Calculations on amorphous Si21As13Se66 with r2SCAN (remark: a learned potential made the glass) yield a static dielectric constant ε_0 of 6.919.
With r2SCAN, we obtain for amorphous Zr55Cu30Al10Ni5 (remark: a learned potential made the glass) a harmonic specific heat at 100 K of 0.224 J g⁻¹ K⁻¹, a harmonic specific heat at 150 K of 0.274 J g⁻¹ K⁻¹, a harmonic specific heat at 200 K of 0.297 J g⁻¹ K⁻¹, a harmonic specific heat at 250 K of 0.309 J g⁻¹ K⁻¹, a harmonic specific heat at room temperature of 0.316 J g⁻¹ K⁻¹ and a harmonic specific heat at 400 K of 0.323 J g⁻¹ K⁻¹.